## SrAg2PbCl6 (R-3), +1.5% uniaxial strain along [1-100], other dimensions held
HSE06 results
remark: without LO-TO splitting
highest zone-center phonon: 219 cm-1

## W2ReS5Te (Cm)
LDA results
density of states within about 0.2 eV of the Fermi level: 0.531 states/eV per atom

## Cd4Se3S (P-43m)
r2SCAN results
mean lattice thermal conductivity at 300 K: 8.895 W/(m K)
mean lattice thermal conductivity at 300 K with a single isotope of each element: 9.221 W/(m K)

## Co2Pt3Cu (P4/mmm)
PBEsol+SOC results
magnetic moment: 0.8 μB/atom

## Al5N2PAs2 (R3m), at 2 GPa
r2SCAN results
volume: 17 Å³/atom

## In4AlGaP2Sb4 (P1)
LDA results
volume: 29 Å³/atom

## 1T-VSe2, +1.6% biaxial strain in the (0001) plane
LDA results
magnetic moment: 0.2 μB/atom

## PdPtH6 (R-3), +1.6% biaxial strain in the (10-10) plane
PBEsol results
density of states within about 0.2 eV of the Fermi level: 0.134 states/eV per atom
energy relative to the unstrained cell: 0.636 meV/atom
mean in-plane stress, positive in tension: 1.036 GPa

## V4NiGa (Cmmm), on the lattice of V4AuGa
PBEsol results
density of states within about 0.2 eV of the Fermi level: 1.638 states/eV per atom
Drude plasma energy (mean over directions): 3.060 eV
resistivity times mean free path, ρλ (mean over directions): 10.23 10⁻¹⁶ Ω m²

## Sn2WMoS8 (P3m1)
WC results
remark: doubtful: it includes the strain energy of another functional's geometry
formation energy: -0.4 eV/atom

## Cd4SSeTe2 (P-42m), +6.75% shear strain between [001] and [100]
r2SCAN results
energy relative to the unstrained cell: 8.940 meV/atom
shear stress: 1.379 GPa

## lonsdaleite (C)
r2SCAN-L results
calculated smallest direct gap: 5.031 eV
experiment: C (diamond, Fd-3m): smallest direct gap 7.3 eV (Γ25'v to Γ15c)

## Sc3Zn2Ga (P-3m1), -1.6% biaxial strain in the (0001) plane
LDA results
density of states within about 0.2 eV of the Fermi level: 0.814 states/eV per atom

## LiYPtSn (F-43m)
MS2 results
electron effective mass: 1.07 m_e

## LaAgCdSb2 (P3m1)
PET-OMat-S+D3(BJ) (machine-learned potential) results
volume: 28 Å³/atom

## Ir2PtZn4 (Cmmm)
PBEsol results
resistivity at 300 K: 13 μΩ cm